{"formula": "Zn₂MgAs₂", "sg": "P3̄m1", "xc": "r²SCAN", "directional harmonic mean hole mass ⟨1/mh*⟩⁻¹ [m0]": 0.229}
{"formula": "Mg₄Ca₂TeS₅", "sg": "C2/m", "xc": "GAM", "remark": "doubtful", "directional harmonic mean hole mass ⟨1/mh*⟩⁻¹ [m0]": 0.402}
{"formula": "Ac₃K₂CsTe₆", "sg": "C2/m", "xc": "HISS+SOC", "directional harmonic mean hole mass ⟨1/mh*⟩⁻¹ [m0]": 0.427, "ΔE_mix vs. R3̄m CsAcTe₂ and R3̄m KAcTe₂ [meV/atom]": 9.698}
{"formula": "SnSi₅C₆", "sg": "P3m1", "xc": "GGA-PBEsol", "directional harmonic mean hole mass ⟨1/mh*⟩⁻¹ [m0]": 0.612, "modulus of rigidity (Hill average) [GPa]": 155.9, "polycrystalline Young's modulus (Hill) [GPa]": 371.9, "elastic tensor component C11 [GPa]": 429.3, "elastic tensor component C12 [GPa]": 105.7}
{"formula": "ZrCdK₂O₄", "sg": "I4̄", "xc": "GGA-PBEsol", "remark": "doubtful", "directional harmonic mean hole mass ⟨1/mh*⟩⁻¹ [m0]": 2.879}
{"formula": "ZnLi₂SiS₄", "sg": "Pmn2₁", "xc": "PBEsol+D3", "remark": "doubtful", "directional harmonic mean hole mass ⟨1/mh*⟩⁻¹ [m0]": 1.295}
{"formula": "Be₂Si₂P₃Bi", "sg": "C2", "xc": "GGA-PBEsol", "remark": "doubtful: the gap is so narrow that the bands may be inverted", "directional harmonic mean hole mass ⟨1/mh*⟩⁻¹ [m0]": 0.313}
{"formula": "Cu2ZnSiSSe3", "sg": "Cm", "xc": "WC", "directional harmonic mean hole mass ⟨1/mh*⟩⁻¹ [m0]": 0.257}
{"formula": "HgMg₃S₃Te", "sg": "Pmm2", "xc": "LDA", "remark": "doubtful", "directional harmonic mean hole mass ⟨1/mh*⟩⁻¹ [m0]": 0.527}
{"formula": "Hg₃MgS₄", "sg": "P4̄3m", "xc": "GGA-PBEsol", "directional harmonic mean hole mass ⟨1/mh*⟩⁻¹ [m0]": 0.156, "modulus of rigidity (Hill average) [GPa]": 16.03, "polycrystalline Young's modulus (Hill) [GPa]": 44.12, "elastic tensor component C11 [GPa]": 70.98, "elastic tensor component C12 [GPa]": 53.60}
{"formula": "TaIrGe", "sg": "F-43m", "xc": "r²SCAN", "directional harmonic mean hole mass ⟨1/mh*⟩⁻¹ [m0]": 0.641, "modulus of rigidity (Hill average) [GPa]": 86.41, "polycrystalline Young's modulus (Hill) [GPa]": 228.9, "elastic tensor component C11 [GPa]": 300.6, "elastic tensor component C12 [GPa]": 175.7}
{"formula": "AgLaOSe", "sg": "P4/nmm", "xc": "vdW-DF2", "directional harmonic mean hole mass ⟨1/mh*⟩⁻¹ [m0]": 0.519, "modulus of rigidity (Hill average) [GPa]": 27.74, "polycrystalline Young's modulus (Hill) [GPa]": 72.09, "elastic tensor component C11 [GPa]": 117.9, "elastic tensor component C12 [GPa]": 43.12}
{"formula": "C₂ZnN₂S₂", "sg": "P2₁/c", "xc": "LDA", "remark": "doubtful", "directional harmonic mean hole mass ⟨1/mh*⟩⁻¹ [m0]": 3.166}
{"formula": "InB4PAs4", "sg": "I-4", "xc": "EV93", "directional harmonic mean hole mass ⟨1/mh*⟩⁻¹ [m0]": 0.272}
{"formula": "InSbS₄", "sg": "C2/m", "xc": "r²SCAN", "directional harmonic mean hole mass ⟨1/mh*⟩⁻¹ [m0]": 0.820, "modulus of rigidity (Hill average) [GPa]": 16.10, "polycrystalline Young's modulus (Hill) [GPa]": 39.78, "polycrystalline Poisson's ratio ν (Hill average)": 0.235, "polycrystalline P-wave velocity [km/s]": 3.341}
{"formula": "Al3PAsSb", "sg": "Cm", "xc": "LDA", "remark": "doubtful", "directional harmonic mean hole mass ⟨1/mh*⟩⁻¹ [m0]": 0.408}